Within rev-vdW-DF2, a GaTe monolayer of the GaSe structure type on a polar single-layer α-In2Se3 substrate (1×1 on 1×1 cells, the polar layer strained to fit, the polar layer's dipole towards GaSe-type GaTe, which lies on its fourfold side) (remark: not checked against measurements) is found to have a conduction band edge of GaSe-type GaTe relative to the vacuum below the polar layer of -5.429 eV.

perovskite BaTiO3:Ca (2 Ca_Ba per 8 f.u.) (one quasi-random cell, stress-free, space group P4mm) was studied in r²SCAN+rVV10 (remark: not checked against measurements), where its max. O displacement from ideal site equals 0.09 Å.

Within r2SCAN, Lu-substituted polar orthorhombic Hf0.5Zr0.5O2 with Lu on 12.5% of cation sites and 3.12% of the O sites vacant to compensate it (stress-free, one quasi-random Hf14Zr14Lu4O62 cell, single domain, axis 1 the long one and 3 along the polarization as counted from fluorite) (remark: not checked against measurements; functionals disagree widely) is found to have a piezoelectric stress coefficient e33 of -0.47 C/m2.

Within r²SCAN+rVV10//rev-vdW-DF2, the reaction SiFI3* → SiFI2* + I* on Ni-terminated δ-Ni2Si(100) (axes b < a < c) (remark: not checked against measurements) is found to have a surface reaction energy ΔE, each adsorbate in its own cell of -2.27 eV.

the (211) facet of body-centred cubic Mo with 8.2 H atoms per 100 Å² placed on it at random and then annealed (mean of 2 samples, 146 Å² surface cell) was studied in LAK + Boltzmann transport (remark: the same calculation in r2SCAN missed its lab check), where its diffuse scattering fraction 1 - p (0 for specular scattering) equals 0.604, its current-direction-averaged slope of film resistivity versus inverse thickness per surface, thick-film limit equals 7.16 μΩ cm nm, its excess resistivity × film thickness per surface, thick-film limit, for current flow along [1-1-1] equals 6.12 μΩ cm nm and its excess resistivity × film thickness per surface, thick-film limit, for current flow along [01-1] equals 8.20 μΩ cm nm.

Within r²SCAN+rVV10, the reaction O-H* + SiHCl3 → O-SiCl3* + H2 (first ligand exchange) on a-SiO2 slab with a surface OH concentration of 4.1 per nm² (1.45 nm² cell) (remark: one patch of a glass that a learned potential made) is found to have a newly formed Si–O bond distance in the final state of 1.62 Å and a newly formed H–O bond distance in the final state of 0.97 Å.

A self-supporting film (orientation (111), thickness 0.62 nm) of Cu (space group Fm-3m, cubic) (3 atomic layers) was studied in PBEsol on rescaled r²SCAN geometries (remark: not checked against measurements), where its excess energy with respect to bulk at 0 K equals 0.369 eV per atom and its surface excess energy based on nominal area at 0 K equals 1.61 J/m².

Within ωB97X-D3(BJ), gaseous TaF4(OH)⁺ (doublet, cation of: tetrafluoro(hydroxo)tantalum) is found to have a minimum center–ligand bond length r(Ta–F) of 1.810 Å, a maximum centre-to-ligand Ta–F distance of 1.821 Å, a R_Ta–O of 2.319 Å, a smallest F–Ta–F bond angle of 101 degrees, a widest angle at tantalum between two Ta–F bonds of 118 degrees and a smallest ∠(F–Ta–O) of 76 degrees.

Within scalar-relativistic PBE0, an isolated pair of neutral Ti and Cu atoms (lowest electronic state found, relative to the separate atoms) (remark: not checked against measurements) is found to have an interaction energy at a separation of 1.1 Å of 44.52 eV, an interaction energy at a separation of 1.2 Å of 27.52 eV, an interaction energy at a separation of 1.3 Å of 17.00 eV, an interaction energy at a separation of 1.4 Å of 10.49 eV, an interaction energy at a separation of 1.5 Å of 6.413 eV and an interaction energy at a separation of 1.6 Å of 3.795 eV.

Within PBE0-D3(BJ)//ωB97X-D3(BJ), the gas-phase dissociative electron attachment e⁻ + GeCl2(OtBu) → GeCl2⁻ + OtBu (remark: not checked against measurements) is found to have a 0 K thermochemical threshold energy of 0.25 eV.

Within LDA, an antiparallel bilayer of GaSe in AbbA AccA stacking (sites lettered from the bottom, anions in capitals) (remark: not checked against measurements) is found to have an energy relative to AbbA BaaB stacking of 56.48 meV per unit cell and a vdW gap d_vdW (atomic plane to atomic plane) of 3.824 Å.

the gas-phase reaction AlBr2I → AlBr2 + I was studied in a collision-limit estimate on PBE0-D3(BJ) with Lindemann falloff (remark: not checked against measurements), where its log10 of the upper limit to the rate constant in s⁻¹ at 300 °C in 100 Pa of N2 equals -15.7.